1. Zn₄MnHf in F4̄3m, no. 216: r²SCAN magnetization M 0.00 μB/atom
2. K₂CaTe₂O₆ in R3̄m, no. 166: r²SCAN calculated Eg^dir 4.11 eV, calculated energy gap including spin-orbit interaction 4.07 eV
3. Ga₂PdHo in Cmcm, no. 63: r²SCAN L* (CIELAB colour) 77, CIELAB a* (+ red, − green) -1, colour coordinate b* 4, chroma (C*ab) 4
4. D022 hafnium trialuminide: r²SCAN Hf 5d PDOS per atom integrated over occupied states 3.5, occupied Hf 5d band center relative to the Fermi level -2.05 eV, Al 3p PDOS per atom integrated over occupied states 2.1, occupied Al 3p band center relative to the Fermi level -3.40 eV